With a collision-limit estimate on r2SCAN-D4//PBE0-D3(BJ) with Lindemann falloff, we obtain for the gas-phase reaction Ir(EtCp)(cod) → Ir(cod) + EtCp (cod: 1,5-cyclooctadiene) (remark: not checked against measurements) a log₁₀ kub (s⁻¹), upper bound at T = 300 °C and p(N2) = 100 Pa of -19.3.

With DFT-LDA, we obtain for polar orthorhombic (Pca21) Hf0.5Zr0.5O2 with Y on 6.25% of the cation sites and compensating vacancies on 1.56% of the O sites (single-domain (111) epitaxial film at +1% in-plane biaxial strain, single Hf15Zr15Y2O63 SQS, 1 ∥ long axis, 3 ∥ polarization defined relative to the fluorite phase) (remark: not checked against measurements) a stress-form piezoelectric constant (e33) of -1.29 C/m2, a stress-form piezoelectric constant (e31) of -1.03 C/m2, a stress-form piezoelectric constant (e32) of -1.43 C/m2, a stress-form piezoelectric constant (e15) of -0.12 C/m2 and a stress-form piezoelectric constant (e24) of 0.75 C/m2.

Calculations on Re on Sc's site in ScAl7N8 (Cm) (an ordered alloy) with HSE06 hybrid DFT (remark: spin-orbit coupling matters here, and is left out; less sure for a partly filled d or f shell; the host's gap may be too narrow) yield a (-/0) CTL above the VBM of 4.47 eV, a (-/0) CTL below the CBM of 0.90 eV, a (2-/-) CTL above the VBM of 4.80 eV and a (2-/-) CTL below the CBM of 0.57 eV.

With PBE0-D3(BJ)//ωB97X-D3(BJ), we obtain for the gas-phase dissociative electron attachment e⁻ + SnH2(NHMe2) → SnH(NHMe2)⁻ (as loosely held pieces) + H (remark: not checked against measurements) a thermochemical threshold at 0 K of 2.04 eV.

Calculations on ZrCuSiP (P4/nmm, No. 129) (relaxed using the r2SCAN functional) with PBEsol + Boltzmann transport with a constant relaxation time (remark: the same calculation in r2SCAN missed its lab check on Hall coefficients for a constant mean free path; a component's sign depends on the scattering that is assumed; so anisotropic that a polycrystal's value can lie far from the mean) yield a low-field ordinary Hall constant at 295 K for a field applied along the a direction (positive if hole-like) of -9.07 ×10⁻¹⁰ m³/C, a normal Hall coefficient at 295 K in a weak magnetic field parallel to c (negative for n-type conduction) of 3.27 ×10⁻¹⁰ m³/C and a direction-averaged ordinary low-field Hall coefficient RH at 295 K (negative for electrons) of -4.95 ×10⁻¹⁰ m³/C.

Calculations on the reaction H2* → 2 H* on Ru(0001) precovered with 1.9 acac per nm² (1.59 nm² cell, acac: acetylacetonate) with rev-vdW-DF2 (remark: this method missed its lab check on clean surfaces' barriers; the clean surface's cell may differ in width) yield a TS energy shift, covered minus clean surface, gas-referenced of 0.19 eV.

With LAK with a full core hole on r2SCAN geometries, we obtain for an O atom (neighbours Zn at 1.85 Å (which has 3 O), Ga at 1.90 Å (5 O), Ga at 1.95 Å (4 O); 3.53 Å from the defect) at an O vacancy (charge 0; the missing O was bonded to 1 In, 1 Ga and 1 Zn; nearest metals Ga at 1.5 Å, In at 1.9 Å, Zn at 3.0 Å, Zn at 3.4 Å and Zn at 3.7 Å) in InGaZnO4 (amorphous, low density, 5.24 g/cm³) (remark: such values missed their lab check; a learned potential made the glass) an E_onset(with defect) − E_onset(without defect) for the same atom's O K-edge absorption of -0.17 eV and an O K-edge XAS centroid shift vs. the same atom in the defect-free structure of 0.19 eV.

With r2SCAN on HSE06 geometries, we obtain for the Be_Si defect in low quartz (silica) (charge -1, spin 1/2, about C1 symmetry, nucleus: O with 2 Si at 1.62 Å, 2.66 Å from the atom with the most spin) (remark: in a test radical the isotropic part was over 25% off the all-electron value) a ¹⁷O isotropic hyperfine coupling constant of -9.22 MHz and an anisotropic ¹⁷O hyperfine coupling constant b (A∥ = a + 2b) of -2.45 MHz.

Calculations on the gas-phase EI fragmentation NbF5(PH3) + e⁻ → [NbF4(PH3)]⁺ + F + 2e⁻ with PBE0-D3(BJ)//ωB97X-D3(BJ) (remark: not checked against measurements) yield a thermochemical threshold at 0 K of 12.46 eV.

With transition-state theory on rev-vdW-DF2//r2SCAN+rVV10, we obtain for the reaction AcOH → OAc* + H* (by O-H scission; AcOH = acetic acid) on Cu2O(100) model of the Cu native oxide, with 5.6 bridging OH sites per nm² (1.43 nm² surface unit cell, gas-phase pressure of 10 Pa) (remark: this method missed its lab check on sticking probabilities; with estimated vibrations) a log k (base 10, k in s⁻¹) for the surface reaction from the adsorbed state at 250 °C of 8.3.

With transition-state theory on HSE06-D3(BJ)//r2SCAN+rVV10, we obtain for the reaction PH3(g) → PH2* + H* (dissociative adsorption) at the two atoms of one dimer (bare Si and bare Si) on clean Si(001)-2×1, with one Ga atom just under the site (2.36 nm² cell) (remark: r2SCAN+rVV10 missed its lab check on barriers; the adsorbed state is at another site) a log k (base 10, s⁻¹) referenced to the adsorbed state, T = 400 °C of 6.7, a log k (base 10, s⁻¹) referenced to the adsorbed state, T = 600 °C of 8.0, a log k (base 10, s⁻¹) referenced to the adsorbed state, T = 800 °C of 8.8 and a log k (base 10, s⁻¹) referenced to the adsorbed state, T = 1000 °C of 9.4.

Calculations on an As atom (bonded to 3 H, and to Ir of the surface) of intact adsorbed AsH3 on clean Ir(111) (surface concentration Γ = 0.98 nm⁻²) with RPBE ΔSCF on r2SCAN+rVV10 geometries (remark: its lab check passed, but had no case like this; its calibration, in a metal, may not carry over; at best metastable, as a reacted form is lower) yield an As 3d5/2 binding energy (referenced to the Fermi level, calibrated to one measured line) of 42.60 eV.